Calculated properties

| Crystal | Space group | System | Method | Remark | Energy of formation [eV per atom] |
|---|---|---|---|---|---|
| FeCo7 | Pmmm | - | DFT-r2SCAN | - | -0.03 |
| Ti3Ru3Si2Ge | P-6 | - | DFT-HSE06 | doubtful: it includes the strain energy of another functional's geometry | -0.94 |
| hexagonal AlCoPt | #194 | - | RPA@PBEsol | doubtful: it includes the strain energy of another functional's geometry | -0.44 |
| Pb2GeTe4 | P21/m | - | DFT-r2SCAN | - | -0.23 |
| orthorhombic As₂FePdSr | #22 | - | DFT-HSE06 | doubtful: it includes the strain energy of another functional's geometry | -0.74 |
| tetragonal Co₃Mn₃Ni₂Pt₂ | #99 | - | MACE-MPA-0 (machine-learned potential) | - | -0.04 |
| HfTaSe4 | P-3m1 | - | optB88-vdW | - | -1.08 |
| BaPdGa | P21/c | - | DFT-PBEsol | - | -0.63 |
| trigonal Ga₂Rh₂Sn | #164 | - | DFT-HSE06 | - | -0.63 |
| Bi4SeSTe4 | C2/m | C2/m order with 67% unlike pairs | r²SCAN+D3(BJ) | - | -0.30 |
| Au2Cu3NiSn2 | Amm2 | - | DFT-r2SCAN | - | 0.04 |
| cubic BiPb₃Pu₄ | #221 | - | DFT-PBEsol | not the ground state; doubtful | -0.02 |